DFT results

According to DFT-HSE06, NaCaSiO3(OH) [P21] has a calculated bandgap energy of 6.29 eV.
According to DFT-HSE06, MnMoO4 (manganese molybdate) [F-43m] has a calculated bandgap energy of 4.15 eV.